Compound, Case, Functional, Remark, Result
α-cristobalite SiO2(101) with 4.9 NH2 per nm², "band of the symmetric N-H stretch of weakly hydrogen-bonded NH2 bonded to Si (the lower in wavenumber of 2 such; one mode per cell) at the reacting site before the step N-H* + Hf(NEtMe)4 → N-Hf(NEtMe)3* + HNEtMe, 1.6 nm² cell", GGA-PBEsol, not checked against measurements; one of several forms of this termination, IR intensity per cell from the dynamic dipole normal to the surface 3.4 km/mol
"(001) face of silicon (2×1 structure, rest of the surface covered with H)", "band of the symmetric Si-H stretch of SiH3 bonded to Ge (one mode per cell) at the reacting site after the step SiH3CH3(g) → SiH3* + CH3* (at neighbouring atoms of two dimers in one row (bare Ge and bare Ge)), cell area 2.4 nm²", GGA-PBEsol, "not checked against measurements; the product may have lower forms; rough, from few k-points", IR intensity per cell summed over both in-plane directions 27 km/mol